gaseous CHFClBr, name: bromochlorofluoromethane by ωB97M-V//ωB97X-D3(BJ) -> C 2p share of the extra electron's orbital in the fragmented anion 66 %, Cl 3p share of the extra electron's orbital in the fragmented anion 12 %, F 2p share of the extra electron's orbital in the fragmented anion 9 %, C 2s share of the extra electron's orbital in the fragmented anion 7 %, share of the extra electron's orbital in the fragmented anion that lies outside the free atoms' occupied shells 6 %, root-mean-square radius of the extra electron's orbital in the fragmented anion 1.3 Å
gaseous GeCpMe3, name: (cyclopentadienyl)trimethylgermane by ωB97M-V//ωB97X-D3(BJ) (remark: the ion is at best metastable) -> C 2p share of the extra electron's orbital in the fragmented anion 62 %, Ge 4p share of the extra electron's orbital in the fragmented anion 20 %, Ge 4s share of the extra electron's orbital in the fragmented anion 10 %, root-mean-square radius of the extra electron's orbital in the fragmented anion 2.5 Å
gaseous Ni(CO)3(N2), name: tricarbonyl(dinitrogen)nickel by ωB97M-V//ωB97X-D3(BJ) -> C 2p share of the extra electron's orbital in the fragmented anion 65 %, O 2p share of the extra electron's orbital in the fragmented anion 24 %, share of the extra electron's orbital in the fragmented anion that lies outside the free atoms' occupied shells 11 %, root-mean-square radius of the extra electron's orbital in the fragmented anion 2.3 Å
gaseous Ni(CO)3(NCMe), name: (acetonitrile)tricarbonylnickel by ωB97M-V//ωB97X-D3(BJ) -> C 2p share of the extra electron's orbital in the fragmented anion 64 %, O 2p share of the extra electron's orbital in the fragmented anion 24 %, share of the extra electron's orbital in the fragmented anion that lies outside the free atoms' occupied shells 12 %, root-mean-square radius of the extra electron's orbital in the fragmented anion 2.3 Å
gaseous AcOEt, name: ethyl acetate by ωB97M-V//ωB97X-D3(BJ) (remark: the ion is at best metastable) -> C 2p share of the extra electron's orbital in the fragmented anion 92 %, H 1s share of the extra electron's orbital in the fragmented anion 7 %, root-mean-square radius of the extra electron's orbital in the fragmented anion 1.3 Å
gaseous Ni(CO)3(NMe3), name: tricarbonyl(trimethylamine)nickel by ωB97M-V//ωB97X-D3(BJ) -> C 2p share of the extra electron's orbital in the fragmented anion 64 %, O 2p share of the extra electron's orbital in the fragmented anion 24 %, share of the extra electron's orbital in the fragmented anion that lies outside the free atoms' occupied shells 12 %, root-mean-square radius of the extra electron's orbital in the fragmented anion 2.3 Å
gaseous CH2FCH=CH2, name: 3-fluoropropene by ωB97M-V//ωB97X-D3(BJ) (remark: the ion is at best metastable) -> C 2p share of the extra electron's orbital in the fragmented anion 100 %, root-mean-square radius of the extra electron's orbital in the fragmented anion 1.7 Å
gaseous YCl3(SMe2), name: trichloro(dimethyl sulfide)yttrium by ωB97M-V//ωB97X-D3(BJ) -> C 2p share of the extra electron's orbital in the fragmented anion 94 %, root-mean-square radius of the extra electron's orbital in the fragmented anion 1.4 Å